Calculated properties

1. In-substituted AlN in the layered hexagonal phase, kept flat, with In at 25% cation-site occupancy, stress-free, one quasi-random Al36In12N48 cell: DFT (LDA) (remark: not checked against measurements) ΔE relative to wurtzite 306.1 meV per formula unit
2. gaseous In(OiPr)⁻, doublet, anion of: isopropoxoindium: ωB97X-D3(BJ) distance between In and O 2.110 angstrom
3. non-crystalline AuAl2, melt-quenched, atoms at rest: PBEsol + Kubo-Greenwood (remark: the same calculation in r2SCAN missed its lab check on glasses; a learned potential made the glass) ρ_res 73.9 micro-ohm cm
4. Cl2 on an initially clean (111) surface of CoSi2, topmost layers Si-Co-Si, coverage 0.91 per nm², reacted: split into 2 × Cl (on Co and Si), 1 Cl-Cl bond opened: vdW-DF2 (remark: may include a relaxation of the slab itself) shortest bond from adsorbate Cl to surface Si 2.13 angstrom
5. α-cristobalite SiO2(101) with 4.9 single silanols per nm², etch step (*CH2)SiF2(CH3) + HF(g) + NH3(g) → *CH3 + NH3(g) + SiF3(CH3)(g) (HF breaking the last Si-C back bond, with NH3 as the proton's relay), 1.63 nm² cell: rev-vdW-DF2//r²SCAN+rVV10 (remark: not checked against measurements) E(separated products) − E(separated reactants) -1.10 eV, ΔE (separated reactants → adsorbed products) -2.04 eV, energy change on desorption of both gaseous product molecules 0.94 eV
6. HfC [Fm-3m, #225], H trapped at a vacancy of Hf, H next to 5 Hf, host C displaced off the lattice sites, including the vacancy's formation, H taken from H2 gas, removed Hf referred to the pure element: DFT-r2SCAN (remark: not checked against measurements) E_sol (no ZPE) 7.94 eV, heat of solution with zero-point correction 7.96 eV
7. amorphous Ga2O3, Ga atom (with a share of the trapped electrons; neighbours O at 1.88, 1.88 and 1.94 Å; nearest metal Ga at 2.46 Å; 1.31 Å from the defect) at an O vacancy holding one H (charge -1; as H on metal; the missing O was bonded to 3 Ga; nearest metals Ga at 1.3 Å, Ga at 1.8 Å, Ga at 2.5 Å, Ga at 3.0 Å and Ga at 3.1 Å): DFT-r2SCAN (remark: such values missed their lab check; a learned potential made the glass; metals trap two of the electrons, and in HSE06 such forms are almost never as stable as charge +1) ⁷¹Ga NMR quadrupolar coupling parameter C_Q -17.0 MHz, EFG asymmetry parameter η 0.88
8. Cu(100) with its terrace covered by 3.9 Br per nm², etch step *CuBr + *Br → CuBr2(g) (the Cu is an adatom, and takes Br from the terrace), 1.01 nm² cell: r²SCAN+rVV10 ΔZPE‡ 0.00 eV
9. w-AlN, sulfur substitutional on nitrogen (S(N)), charge +1, no free-carrier scattering, 1e20 defects/cm³: PBEsol (partly with r²SCAN force constants) + T-matrix and Boltzmann transport (remark: the same calculation in r2SCAN missed its lab check on dopants that give free carriers) average inverse relaxation time for phonon-defect scattering at 2 THz (mass term only) 0.062 ns⁻¹, average inverse relaxation time for phonon-defect scattering at 3 THz (mass term only) 0.34 ns⁻¹, average inverse relaxation time for phonon-defect scattering at 4 THz (mass term only) 1.2 ns⁻¹, average inverse relaxation time for phonon-defect scattering at 6 THz (mass term only) 12 ns⁻¹, average inverse relaxation time for phonon-defect scattering at 8 THz (mass term only) 18 ns⁻¹, average inverse relaxation time for phonon-defect scattering at 12 THz (mass term only) 15 ns⁻¹
10. H at the Σ11 (332)[1-10] STGB in bcc Mo, one solute atom per 0.93 nm²: DFT-r2SCAN (remark: only its sign was checked against measurements) change in ideal work of separation per segregant atom, Rice-Wang thermodynamic model, segregant at its most favourable site on either fracture surface (negative if embrittling) -0.58 eV, areal change in separation energy caused by the solute, for the most favorable site on either fracture surface -0.10 J/m²
11. lithium–hafnium neutral-atom pair in isolation, lowest electronic state found, positive if the Hf end is positive: scalar-relativistic r²SCAN dipole moment with the atoms 0.9 Å apart 2.12 D, dipole moment with the atoms 1 Å apart 1.94 D, dipole moment with the atoms 1.1 Å apart 1.64 D, dipole moment with the atoms 1.2 Å apart 1.25 D, dipole moment with the atoms 1.3 Å apart 0.83 D, dipole moment with the atoms 1.4 Å apart 0.41 D
12. face-centered cubic Rh: RPBE (remark: not checked against measurements) squared Drude plasma energy 93.8 eV²
13. the second transition state in the aqueous oxidation of the Ge-Ge bond of GeHF2-GeH3 (a cluster model of germanium) by peracetic acid, 3 further explicit waters, etchant at 1 mol/L, multistep oxidation; at this point: 2 Ge-O bonds form, Ge-Ge breaks and O-O breaks: B3LYP-D4/C-PCM length of the Ge–Ge bond to the leaving group 2.576 angstrom, imaginary frequency (absolute value) 474 cm^-1, incipient Ge–O bond length 3.226 angstrom, angle θ between the incipient bond and the bond to the leaving group (LG) 107 °
14. amorphous In-Ga-Zn oxide (In:Ga:Zn = 10:1:1), O atom (bonded to 3 In; 2.86 Å from the defect) at an O vacancy holding one H (charge -1; as H on metal; the missing O was bonded to 4 In; nearest metals In at 2.2 Å, In at 2.4 Å, In at 2.5 Å, In at 2.6 Å and In at 2.6 Å): HSE06 on r²SCAN geometries (remark: such values missed their lab check; a learned potential made the glass; it may ionize in a larger cell; metals trap two of the electrons, and in HSE06 such forms are almost never as stable as charge +1) ¹⁷O quadrupolar coupling constant C_Q 5.35 MHz
15. c-Si, complex of substitutional germanium and interstitial cobalt (Ge(Si)–Co(i)), charge +1, spin 1, about C2v symmetry, nucleus: Co with 9 Si at 2.42 to 2.75 Å and 1 Ge at 2.77 Å, part of the defect and with the most spin: PBEsol on HSE06 geometries spin density integrated over the atom's Voronoi cell 1.314 electrons
16. AlH2(N(CH3)2) adsorbed on Al-terminated θ-CuAl2(001): detailed balance with unit sticking on optB88-vdW//rev-vdW-DF2 (remark: the same calculation in rev-vdW-DF2 missed its lab check on binding energies; some starts fell apart, so it may be short-lived) log10 k_des (s⁻¹) at 200 °C -5.6, log10 k_des (s⁻¹) at 300 °C -1.5, log10 k_des (s⁻¹) at 400 °C 1.3
17. rutile TiO2 with 2 Al for Ti and 1 O vacancy in 8 formula units, lowest arrangement found, (110) film at +1% biaxial strain, space group Cm, the ideal rutile cell's axes a ≤ b: DFT-PBEsol (remark: not checked against measurements; undoped rutile TiO2 comes out much too soft; includes local shifts around the defects) avg. Ti polar shift ∥ a 0.035 angstrom, mean polar off-centring of titanium along the b axis 0.035 angstrom, avg. Ti polar shift ∥ c 0.066 angstrom, polarization estimated from nominal ionic charges 13.3 μC cm⁻²
18. water-induced Si–O bond scission in aqueous Si(OH)3-OSi(OH)3 (a molecular model of SiO2), 1 further explicit water, in pure water, associative path: r²SCAN-D4/SMD//B3LYP-D4 (remark: this method missed its lab check) G(reactant complex) − G(separated reactants) at 25 °C -2.6 kJ/mol, Gibbs free energy change at 25 °C from the separated reactants to transition state 1 (Si-O bond-forming step) 55.7 kJ/mol, Gibbs free energy of the intermediate (adduct) relative to the separated reactants at 25 °C 53.9 kJ/mol, ΔG(TS2, Si–O cleavage + 2 H transfers) vs. separated reactants at 25 °C 95.8 kJ/mol, ΔG_PC relative to isolated reactants (T = 25 °C) 13.3 kJ/mol
19. ScPdSi [Pnma], r2SCAN structure, axes b < a < c: r²SCAN with spin–orbit coupling + Boltzmann transport with a constant mean free path (remark: the same calculation in r2SCAN missed its lab check; so anisotropic that a polycrystal's value can lie far from the mean) Hall carrier concentration n_H at 295 K (from the magnitude of the mean R_H) 2.63 ×10²² cm⁻³, Hall mobility per nm of mean free path at 295 K 1.30 cm²/Vs
20. H-covered Ge(001)-2×1, with its top layer of Si, reaction H* + H* → H2(g) (recombinative desorption; both atoms leave one Si atom) with both atoms from the first of two neighbouring top atoms that aren't dimerised (SiH-H and SiH-H), 2.56 nm² cell: r²SCAN+rVV10 (remark: this method missed its lab check on barriers; the saddle covers only part of the step) activation energy 1.99 eV, barrier for the back reaction of the adsorbed products 0.27 eV
21. gaseous PH3⁺, doublet, cation of: phosphine: ωB97X-D3(BJ) P–H interatomic distance (central atom to ligand) 1.402 angstrom, angle between two P–H bonds 113 °
22. gaseous NiOI⁺, singlet, rearranged, cation of: iodooxonickel: ωB97X-D3(BJ) (remark: lacks the spin-orbit correction) zero-point vibrational energy (ZPVE) 0.079 eV
23. Ni [Fm-3m, #225], interstitial nitrogen (N(i)), ferromagnetic, most stable site, N next to 6 Ni, N taken from NH3 with release of H2: PBEsol on rescaled RPBE geometries (remark: the same calculation in RPBE missed its lab check on heats of solution) E_sol (no ZPE) 1.66 eV, energy of solution E_sol corrected for zero-point vibrations using RPBE frequencies 1.25 eV
24. gas-phase oxidative addition Rh(acac)(cod) + HI → RhH(acac)(cod)I, acac: acetylacetonate, cod: 1,5-cyclooctadiene: r²SCAN-D4//ωB97X-D3(BJ) (remark: the same calculation in ωB97M-V missed its lab check on activation energies) enthalpy barrier at 298 K with respect to the free reactants on the singlet potential energy surface -15.4 kJ/mol
25. hydrogen-terminated germanium (110) with one Ge-H bond per top-layer atom, etch step (*Ge)(*GeH)2GeH + HF(g) + HF(g) → (*Ge)(*GeH)2GeF + HF(g) + H2(g) (HF replacing H, with a second HF as the proton's relay), 1.36 nm² cell: rev-vdW-DF2//r²SCAN+rVV10 (remark: not checked against measurements) coadsorption energy E_coads of both reactant molecules (negative = bound) -0.48 eV, E(separated products) − E(separated reactants) -0.44 eV, ΔE (separated reactants → adsorbed products) -0.92 eV, energy change on desorption of both gaseous product molecules 0.48 eV
26. low-density amorphous InGaZnO4 (4.75 g/cm³), In atom (bonded to 5 O; 3.60 Å from the defect) at an O vacancy (charge 0; the missing O was bonded to 2 Ga and 1 Zn; nearest metals Ga at 2.1 Å, Ga at 2.4 Å, Zn at 2.6 Å, In at 3.6 Å and In at 3.6 Å): DFT-r2SCAN (remark: such values missed their lab check, which had only other elements; a learned potential made the glass) quadrupole coupling constant C_Q of ¹¹⁵In 284 MHz, EFG asymmetry parameter η 0.81
27. monoclinic HfO2 [P21/c], interstitial Fe, charge 0, spin 1, about C1 symmetry, nucleus: O with 3 Hf at 2.06 to 2.18 Å, 2.52 Å from the atom with the most spin: DD-PBE0 on HSE06 geometries ¹⁷O isotropic hyperfine coupling constant -10.9 MHz, anisotropic ¹⁷O hyperfine coupling constant b (A∥ = a + 2b) -2.53 MHz, nuclear quadrupole coupling constant of ¹⁷O 1.65 MHz, spin density integrated over the atom's Voronoi cell 0.020 electrons
28. clean ruthenium (0001) surface, reaction [C4H9S]* + Ru(PhEt)(Et-chd) → [C4H9S]Ru(PhEt)* + Et-chd (Ru(PhEt)(Et-chd) = (1-ethyl-1,4-cyclohexadiene)(ethylbenzene)ruthenium) at a full inhibitor layer of butanethiol (bound by BuSH → C4H9S* + ½ H2; 5.7 per nm²), less one molecule per cell,, 1.57 nm² cell: rev-vdW-DF2//r²SCAN+rVV10 (remark: not checked against measurements; a structure isn't fully relaxed; from a constrained structure, not a true saddle; its electronic state is in doubt) transition-state level, with the zero of energy at the separated reactants 4.83 eV, activation barrier from the adsorbed state 5.54 eV
29. amorphous InGaZnO_x (In/Ga/Zn molar ratio 1/4/1), Ga atom (bonded to 4 O at 1.82 to 1.90 Å) (the 3rd highest in coupling of 3 such), defect-free, quenched sample 1: HSE06 on r²SCAN geometries (remark: such values missed their lab check; a learned potential made the glass) ⁷¹Ga NMR quadrupolar coupling parameter C_Q -18.1 MHz
30. zinc-blende ZnSe [F-43m], Si on Se's site: DFT-r2SCAN (remark: this charge state isn't settled) Q_Bader(Si), q = +1 -0.03 e, Q_Bader(Si), q = 0 -0.21 e
31. amorphous In-Ga oxide (In:Ga = 3:1), O atom (bonded to 2 In and 1 Ga; to 1 In and 2 Ga without the defect; 2.77 Å from the defect) at an O vacancy holding one H (charge -1; as H on metal; the missing O was bonded to 3 In and 1 Ga; nearest metals In at 2.1 Å, Ga at 2.2 Å, In at 2.5 Å, In at 2.7 Å and In at 3.7 Å): DFT-r2SCAN (remark: such values missed their lab check; a learned potential made the glass; it may ionize in a larger cell; metals trap two of the electrons, and in HSE06 such forms are almost never as stable as charge +1) ¹⁷O quadrupolar coupling constant C_Q 3.32 MHz, EFG asymmetry parameter η 0.38
32. third transition state in the aqueous oxidation of the Ga-As bond of Ga(OH)2(H2O)-AsH2 (a cluster model of GaAs) by Br2, 3 further explicit waters, etchant at 1 mol/L, multistep oxidation; at this point: Ga-Br forms, Ga-As breaks and As-Br breaks: B3LYP-D4/C-PCM d(Ga–As) for the bond to the leaving group 2.649 angstrom, imaginary frequency (absolute value) 46 cm^-1, incipient Ga–Br bond length 2.712 angstrom, angle θ between the incipient bond and the bond to the leaving group (LG) 71 °